DFT (r2SCAN) predicts that W4V3Ti (Pmmm, no. 47) has an ε_2^inter(0.5 eV) of 97, an ε_2^inter(0.75 eV) of 33, an ε_2^inter(1 eV) of 21, an ε_2^inter(1.25 eV) of 18, an ε_2^inter(1.5 eV) of 19 and an ε_2^inter(2 eV) of 23. DFT (r2SCAN) predicts that ZnPtPdBa (R3m, no. 160) has an ε_2^inter(0.5 eV) of 59, an ε_2^inter(0.75 eV) of 32, an ε_2^inter(1 eV) of 15, an ε_2^inter(1.25 eV) of 14, an ε_2^inter(1.5 eV) of 12 and an ε_2^inter(2 eV) of 8.1. DFT (r2SCAN) gives FeWV2 (P4/mmm, no. 123) an ε_2^inter(3 eV) of 20 and an ε_2^inter(5 eV) of 14. DFT (r2SCAN) gives VCrAl (P3m1) an ε_2^inter(3 eV) of 22 and an ε_2^inter(5 eV) of 9.0.